Within HISS, substitutional hydrogen on an oxygen site, H_O, in amorphous gallium tin zinc oxide (Ga:Sn:Zn = 1:2:4) (remark: a learned potential made the glass; not checked against measurements) is found to have a standard deviation over vacancy sites of the energy change per H on trapping H from H2 gas, charge 0 for the empty and +1 for the filled vacancy, Fermi level at the conduction band minimum (CBM) of 0.35 eV and a standard deviation over vacancy sites of the energy change per H on trapping H from H2 gas, charge +2 for the empty and +1 for the filled vacancy, Fermi level at the conduction band minimum (CBM) of 0.42 eV.